First-principles data

Task: estimate the harmonic transition-state theory on r²SCAN+rVV10//rev-vdW-DF2 result for the reaction Ru(hfac)2(CO)2* → Ru(CF3C(O)CC(CF3)O)(hfac)(CO)2* + H* on Ru(0001) precovered with 0.6 hfac per nm² (1.59 nm² cell, hfac: hexafluoroacetylacetonate) (remark: the same calculation in rev-vdW-DF2 missed its lab check on clean surfaces' barriers; any barrier to entering the layer is left out; may be too fast, as any rise to the separated fragments isn't counted).
Answer: log10 of the reactive sticking coefficient at 300 °C, neglecting site blocking by the layer 0.0